Calculations on the (010) surface plane of SrZn2F6 (C2/m) (thickness t = 4.0 Å) with HSE06 hybrid DFT yield an E_vac − E_VBM of 9.34 eV.
Calculations on the Zn_Au defect (next to 6 Au and 6 Cu) in Au7Cu2 (P-31m) (1-in-21 replacement) with r2SCAN meta-GGA yield a lattice constant a of 5.027 Å, a lattice constant c of 6.701 Å, an average of the 12 shortest interatomic distances from the doping site of 2.823 Å and an atomic volume change ΔΩ/Ω0 of -0.546 %.
Calculations on the neutral Pd_Sn defect in Pd2AuSn (P4/mmm) (32-atom supercell, referenced to the pure elements) with DFT (PBEsol) yield a formation energy E_f of 0.47 eV.
With r2SCAN meta-GGA, we obtain for a (001) slab of CaRhSn2 (thickness of about 15 Å, with substitution of the outermost Sn by Pb) a N(E) within ~0.2 eV of EF of 0.477 states/eV per atom.
With rev-vdW-DF2, we obtain for the Ge_As defect in Ba4As (Pm-3m) (doped with 25% germanium) (remark: doubtful) a N(E) within ~0.4 eV of EF of 1.162 states/eV per atom.
With EAM (force field), we obtain for Pd3Au8 (C2/m) a Voigt–Reuss–Hill shear modulus of 33.06 GPa, a Young's modulus E in the Hill approximation of 93.23 GPa, a Poisson's ratio (Voigt–Reuss–Hill average) of 0.410, a polycrystalline P-wave velocity of 3.520 km s⁻¹, a speed of sound (shear waves, polycrystal) of 1.375 km s⁻¹ and a Debye temperature from elastic constants of 182.8 K.
Calculations on Co substituting for Ir in D019 WIr3 (P63/mmc) (1 in 18) with r2SCAN meta-GGA yield a lattice constant a of 5.488 Å, a lattice constant c of 4.384 Å, an average of the 12 shortest interatomic distances from the doping site of 2.699 Å and an atomic volume change ΔΩ/Ω0 of -1.007 %.
Calculations on the H_N defect (site 6 of 6) in HfZr4NbN6 (P3m1) (1-in-18 replacement) with optB88-vdW (remark: doubtful: it includes the strain energy of another functional's geometry) yield an energy of substitution of 2.27 eV.
Calculations on Cd substituting for Si in HfSiO4 (I41/amd) (1 in 6) with DSH (remark: doubtful) yield a theoretical maximum gap around the Fermi energy of 4.157 eV. Experiment gives undoped HfSiO4 (amorphous) a band gap of 6.0 eV.
Calculations on the In_Ge defect in YMnGeO5 (P-1) (1-in-4 replacement) with DD-r²SCANH yield a theoretical maximum gap around the Fermi energy of 2.999 eV, a theoretical E_LUMO − E_HOMO of 2.999 eV, a net magnetic moment of the simulation cell (spin only) of 1 μB and a maximum local spin moment of 3.477 μB.
With PET-OMat-S (machine-learned potential), we obtain for the Sn_Ge defect in Ge2As2Te5 (P-3m1) (1-in-8 replacement) (remark: doubtful: it includes the strain energy of another functional's geometry) an energy of substitution of -0.29 eV.
Calculations on LiNaPb2Br5Cl (P1) with r2SCAN meta-GGA yield an orientationally averaged effective hole mass (harmonic average) of 1.343 m_0 and an excess enthalpy over a mechanical mixture of R3 LiNaPb2Cl6 and R3 LiNaPb2Br6 of 0.956 meV/atom.